DFT results

[RPBE] Cl diffusion along the Σ3(111)[1-10] symmetric tilt GB in bcc Mo (remark: the same calculation in r2SCAN missed its lab check): activation energy for migration of the Cl interstitial or interstitialcy along [1-10] = 1.25 eV, activation energy for migration of the Cl interstitial or interstitialcy along [11-2] = 1.27 eV
[RPBE] Cl diffusion along the Σ3(111)[1-10] symmetric tilt GB in bcc W (remark: the same calculation in r2SCAN missed its lab check): activation energy for migration of the Cl interstitial or interstitialcy along [1-10] = 1.47 eV, activation energy for migration of the Cl interstitial or interstitialcy along [11-2] = 1.47 eV
[RPBE] Cl diffusion along the coincidence interface of Mo(110) with Ti-terminated TiN(111), matched at 14:13 surface cells, rotated by 0.8°, TiN strained by 0.2% and -2.7% (remark: the same calculation in r2SCAN missed its lab check; an idealized interface): activation energy for migration of the Cl interstitial or interstitialcy along [-111] = 2.05 eV, activation energy for migration of the Cl interstitial or interstitialcy along [1-12] = 2.05 eV